| crystal | symmetry | system | functional | remark | result |
|---|---|---|---|---|---|
| hexagonal niobium(III) nitride | P6̄m2, #187 | Cd dissolved, element-rich limits at μi = μi(pure element) or where a vacancy formation energy reaches zero, other compounds neglected | PBEsol on r2SCAN geometries | the same calculation in r2SCAN missed its lab check; a structure wasn't relaxed in its final electronic state | equilibrium activation energy Q for diffusion via Nb vacancies in the Nb-rich limit, measured from its lowest-energy site 6.19 eV; equilibrium Ea for Nb-vacancy-assisted diffusion from the ground-state site, N-rich 3.53 eV |
| elemental silicon | - | Sb-Sb pair (Sb_Si–Sb_Si), total magnetic moment 0 μB for q = +2 and 1 μB for q = +1 | DD-r2SCAN | the pair isn't bound at some charges; depends on the cell's size; such values missed their lab check | vertical transition energy for radiative electron capture, initial charge state +2 0.28 eV; vertical photoionization energy for electron emission from charge state +1 0.31 eV; vertical luminescence energy for valence-band hole capture, initial defect charge +1 0.84 eV; vertical photoionization energy for hole emission from charge state +2 0.87 eV |
| amorphous indium gallium zinc oxide with an atomic ratio of In:Ga:Zn = 2:1:3 | - | O atom (neighbours Ga at 1.85 Å (which has 4 O), Zn at 1.87 Å (4 O), In at 2.21 Å (5 O)), pristine, quenched model 1, 1 eV broadening, energies calibrated against the measured ZnO peak | LAK with a full core hole on r2SCAN geometries | not checked against measurements; a learned potential made the glass | maximum cross-section σ_max of the 1st of 3 O K-edge absorption peaks 0.76 Mb; maximum cross-section σ_max of O K-edge absorption peak 2 of 3 0.87 Mb; maximum cross-section of the 3rd of 3 peaks in the O K-edge absorption spectrum 0.63 Mb |
| α-cristobalite SiO₂(101) with a single-silanol density of 4.9 nm⁻² | - | reaction O-Pd(acac)* + HCOOH → O-Pd(O2CH)* + Hacac (co-reactant's ligand exchange; following O-H* + Pd(acac)2 → O-Pd(acac)* + Hacac; the grafted Pd is bonded to one O and one OH of the surface), in-plane supercell area of 1.63 nm² | r2SCAN+rVV10 | this method missed its lab check on barriers; other bonds change too | overall kinetic barrier (largest E_later − E_earlier over all pairs of states, counting desorption) 2.02 eV |
| H-passivated 4H-SiC(0001̄), one H on each outermost C, after 8.1 H per nm² have been taken up | - | surface area of 0.98 nm² per cell | RPBE//r2SCAN+rVV10 | a rebuilt layer, which a real surface needn't reach; on the hexagonally stacked one of this polytype's two terraces; r2SCAN+rVV10 missed its lab check on level shifts | shift of the vacuum level from the unmodified surface, relative to the potential deep in the slab 0.60 eV |
| amorphous In-Ga mixed oxide with a molar In-to-Ga ratio of 1:5 | - | O atom (neighbours Ga at 1.82 Å (which has 3 O), Ga at 1.87 Å (4 O), Ga at 1.91 Å (5 O); 3.06 Å from the defect) at an O vacancy holding one H (charge 0; as H on metal; the missing O was bonded to 1 In and 2 Ga; nearest metals Ga at 1.8 Å, Ga at 2.2 Å, In at 2.2 Å, Ga at 2.9 Å and Ga at 3.3 Å) | HSE06 on r2SCAN geometries | not checked against measurements; a learned potential made the glass; it may ionize in a larger cell; this form is never the stable one in HSE06 | isotropic hyperfine interaction constant of the ¹⁷O nucleus -60.6 MHz; smallest-magnitude ¹⁷O A-tensor principal component -52.8 MHz; principal value of A(¹⁷O) with the second-largest magnitude -53.0 MHz; largest-magnitude principal component of the oxygen-17 hyperfine interaction -76.0 MHz |
| α-Al2O3 | R-3c | C on O's site, net spin 0 μB at charge +4 and 1 μB at charge +3 | HISS | it has rearranged away from the named sites; the same atoms are lower as another defect; an unsure charge correction; such barriers missed their lab check, and real ones can be far lower | Eb,p (classical, CC diagram, q = +3 before capture) 0.01 eV; nonradiative hole capture barrier in the Marcus approximation, charge state +3 before capture 0.00 eV |
| free-standing (011) slab of nonpolar orthorhombic (Pbcn) HfO₂ with 8 cation layers | - | top and bottom surfaces each with 3 H₂O added per 38 Å², Miller indices of the 4.9 × 5.7 × 5.2 Å cell | one-shot HSE06 on r2SCAN+rVV10 orbitals and geometries | the same calculation in r2SCAN+rVV10 missed its lab check | surface formation energy (mean of both faces, relative to the crystal and free H2O at 0 K) 0.0 J/m²; adsorption energy per H₂O relative to the bare film (negative if favorable) -1.381 eV |